Simulation summary

monoclinic PdPtIr₂Si₄ (space group Pm, no. 6), biaxially strained by -1.2% in the (001) plane | GGA-PBEsol | density of states within about 0.2 eV of the Fermi energy 0.146 states/eV per atom | total energy per atom referenced to zero strain 4.901 meV per atom | mean in-plane normal stress in the tension-positive convention -4.588 GPa
cubic CoAgK₂F₆ (space group Fm3̄m, no. 225), biaxially strained by -0.5% in the (001) plane | GGA-PBE (remark: doubtful: the cells may differ in a second way, such as a distortion that only some of them made, so their differences needn't come from the stated change) | density of states within about 0.2 eV of the Fermi energy 0.680 states/eV per atom | spin polarization near the Fermi level -56.24 % | max. atomic spin moment m_s 2.637 Bohr magnetons | total energy per atom referenced to zero strain -5.568 meV per atom | mean in-plane normal stress in the tension-positive convention -0.406 GPa
tetragonal Ni₃Co₃Mn₂ (space group P4mm, no. 99) | GGA-PBEsol | density of states within about 0.2 eV of the Fermi energy 1.389 states/eV per atom | spin polarization near the Fermi level 2.26 % | max. atomic spin moment m_s 2.829 Bohr magnetons
orthorhombic Nb₃Ta₂C₂N₃ (space group Amm2, no. 38), +2% (001) biaxial strain, out-of-plane dimension fixed | r²SCAN | density of states within about 0.2 eV of the Fermi energy 0.504 states/eV per atom | mean in-plane normal stress in the tension-positive convention 14.84 GPa
hexagonal WC (space group P6̄m2, no. 187) | GGA-PBE | density of states within about 0.2 eV of the Fermi energy 0.145 states/eV per atom | free-carrier plasma energy averaged over all directions 3.122 eV | bare in-plane plasma frequency ω_p,ab 3.145 eV | ω_p ∥ c 3.075 eV | orientation-averaged ρλ product 26.85 10⁻¹⁶ Ω m² | bulk resistivity × MFP, basal plane 25.52 10⁻¹⁶ Ω m²
MnFeCo2Ni4 (space group Pmm2) | GGA-PBE | density of states within about 0.2 eV of the Fermi energy 0.916 states/eV per atom | spin polarization near the Fermi level -19.40 % | max. atomic spin moment m_s 3.117 Bohr magnetons
D022 Al₃Ta, +1% strain applied along the [110] axis | DFT-LDA | density of states within about 0.2 eV of the Fermi energy 0.148 states/eV per atom | total energy per atom referenced to zero strain 1.547 meV per atom | σ (uniaxial, tension positive) 3.120 GPa
orthorhombic AuTe₂I (space group Pmma, no. 51), biaxially strained by -1.2% in the (001) plane | GGA-PBEsol (remark: doubtful) | density of states within about 0.2 eV of the Fermi energy 0.115 states/eV per atom
hexagonal CrN (space group P6₃/mmc, no. 194) | GGA-PBEsol | density of states within about 0.2 eV of the Fermi energy 0.677 states/eV per atom
Au4GaPb (space group R3) | r²SCAN | density of states within about 0.2 eV of the Fermi energy 0.349 states/eV per atom
hexagonal CuLiSb (space group P6₃mc, no. 186) | PBE+D3 | density of states within about 0.2 eV of the Fermi energy 0.460 states/eV per atom
TiTaRu2 (space group P4/mmm), on the lattice of TiWRu2 | WC | density of states within about 0.2 eV of the Fermi energy 0.770 states/eV per atom | average Fermi velocity 4.210 10⁵ m/s
trigonal WVCN (space group P3m1, no. 156), in the NbWCN lattice | GGA-PBEsol | density of states within about 0.2 eV of the Fermi energy 0.192 states/eV per atom | average Fermi velocity 2.519 10⁵ m/s | free-carrier plasma energy averaged over all directions 1.726 eV | bare in-plane plasma frequency ω_p,ab 1.721 eV | ω_p ∥ c 1.735 eV | orientation-averaged ρλ product 48.23 10⁻¹⁶ Ω m²
orthorhombic Al₄Cu₂NiAg (space group Pmmm, no. 47) | GGA-PBE | density of states within about 0.2 eV of the Fermi energy 0.237 states/eV per atom
hexagonal Cu₅Cd (space group P6/mmm, no. 191) | DFT-LDA | density of states within about 0.2 eV of the Fermi energy 0.343 states/eV per atom
trigonal SnVSSe₃ (space group P3m1, no. 156) | DFT-LDA | density of states within about 0.2 eV of the Fermi energy 0.391 states/eV per atom | spin polarization near the Fermi level 49.01 % | max. atomic spin moment m_s 1.060 Bohr magnetons